Computed values

Task: estimate the PBEsol result for the (11-20) surface of ordered Cd<sub>0.25</sub>Zn<sub>0.75</sub>S<sub>0.5</sub>Te<sub>0.5</sub> [No. 156] (10.3 Å film).
Answer: ionization potential (IP) 5.34 eV